Calculated properties

Task: estimate the HSE result for the C_Ge–V_Ge complex in Ge (at the measured lattice, charge -1, spin 1/2, about Cs symmetry, nucleus: Ge with 1 C at 1.99 Å and 3 Ge at 2.48 to 2.51 Å, 1.99 Å from the atom with the most spin, mean of 3 alike) (remark: sensitive to the k-mesh; the isotropic part lacks core polarization).
Answer: isotropic ⁷³Ge hyperfine coupling a 12.6 MHz and axial ⁷³Ge hyperfine coupling b (A∥ = a + 2b) -0.51 MHz